DFT results

substitutional chlorine impurity (Cl_O) in amorphous In-Ga-Zn-O of composition In:Ga:Zn = 1:4:1, threefold O site in the pristine host, with Ga at 1.91 Å, Zn at 1.92 Å and In at 2.44 Å by HSE (remark: a learned potential made the glass; not checked against measurements; one site in one model) -> reaction energy of filling the O vacancy (negative if favourable) (from ½Cl2, charge 0 when empty and +1 when filled, Fermi level at the conduction band minimum) -2.36 eV, reaction energy of filling the O vacancy (negative if favourable) (from ½Cl2, charge +2 when empty and +1 when filled, Fermi level at the conduction band minimum) -2.11 eV
an extra Al atom in amorphous Na2Si2O5, charge 0, mean over cells by r²SCAN (remark: not checked against measurements; a learned potential made the glass; charge or spin leaves the guest in some cells; a saddle is unconfirmed; a lower path may be missing) -> barrier to migrate 10 Å from its lowest site 4.00 eV
baddeleyite (zirconium oxide), P in an interstitial position (P_i) by HSE (remark: a lower state may be missing; an unsure finite-size correction; the host's gap may be too narrow; this method missed its lab check) -> transition level above valence band (+5/+3) 2.51 eV, transition level below conduction band (+5/+3) 2.76 eV
reaction Mo((CH3)3CN)2(N(CH3)2)2* → Mo((CH3)3CN)(N(CH3)2)2* + (CH3)3CN* on Mo(110) by RPBE//rev-vdW-DF2 (remark: this method puts whole depositions too far uphill) -> reaction energy (each species adsorbed separately) -2.31 eV
surface reaction SiH2I* → SiH2* + I* on the Si-terminated PtSi(011) surface (axes b < a < c) by harmonic transition-state theory on optB88-vdW//rev-vdW-DF2 (remark: the same calculation in rev-vdW-DF2 missed its lab check on barriers) -> log10 of the forward rate constant in s⁻¹ (200 °C) 9.8, log10 of the forward rate constant in s⁻¹ (300 °C) 10.2, log10 of the forward rate constant in s⁻¹ (400 °C) 10.6, log10 of the backward rate constant in s⁻¹ (300 °C, per site at unit coverages) 7.8
gallium(III) phosphide (GaP) (F-43m), 1/6[11-2](111) slip, twinning GSFE path, glide set, starting from a crystal with an intrinsic stacking fault on the adjacent plane by HSE06 on r2SCAN geometries (remark: not checked against measurements) -> unstable stacking fault energy (relaxed only along the normal, relative to the perfect crystal) 1467 mJ/m², fault energy after the whole slip (relaxed only along the normal, relative to the perfect crystal) 31.4 mJ/m²
gas-phase reaction CoCl2(OH2) → CoCl2 + H2O by PBE0-D3(BJ) -> Co-O distance to the leaving ligand in the reactant 2.068 Å, total Wiberg-Mayer bond order to the leaving ligand 0.21, relaxed force constant of the bond that breaks 88 N/m, Bader charge on the leaving ligand in the reactant 0.07 e, electronic dissociation energy to unrelaxed fragments 87 kJ/mol
In2O3 (space group Ia-3) with 6.25% of the In atoms replaced by W (1.9×10²¹ cm⁻³), periodic supercell, dopant charge state q = 0, site next to 6 O, undoped r2SCAN cell parameters, site point group 2, SOC not included by HSE06 on r2SCAN geometries (remark: this method missed its lab check; another form is close in energy, and other methods may prefer it) -> calculated change in the band gap on doping (between the host-like band edges) -0.019 eV
Au(111) (clean surface), surface Au atom (bonded to 9 Au; level with the surface's top heavy atom; one of 16 alike) by r2SCAN+rVV10 (remark: the real surface's full reconstruction is left out) -> shortest bond length Au-Au 2.90 Å, longest bond length Au-Au 2.92 Å
reaction SbBr2(NH2)(g) + e⁻ → SbBr(NH2)(g) + Br⁻(g) by r2SCAN-D4//ωB97X-D3(BJ) (remark: not checked against measurements) -> thermochemical threshold energy at 0 K -0.40 eV
Ru (P63/mmc), B migration by the interstitial mechanism, at the highest saddle for diffusion along [001], B next to 3 Ru by r²SCAN -> Bader charge of B 0.70 e, Bader volume of B 4.9 Å³
atomic Si adlayer on Ni/Si-terminated NiSi(111), slab cell with a surface area of 1.16 nm² by r2SCAN+rVV10//rev-vdW-DF2 (remark: not checked against measurements; at best metastable in rev-vdW-DF2) -> mean formation energy per adsorbate (13.8 per nm², against SiH4(g) and H2(g)) -0.12 eV, mean formation energy per adsorbate (15.5 per nm², against SiH4(g) and H2(g)) -0.02 eV